First-principles data

DFT-r2SCAN run on LiYTl2 (space group No. 225) finished: volume = 24.3 Å³ per atom
G0W0 from r²SCAN (with r²SCAN's spin-orbit coupling added) run on NaGaI3Br (space group P21/c) finished: computed min. direct gap (G0W0, incl. SOC) = 4.68 eV, computed energy difference between the lowest direct and fundamental quasiparticle gaps (G₀W₀ including spin–orbit coupling) = 0.00 eV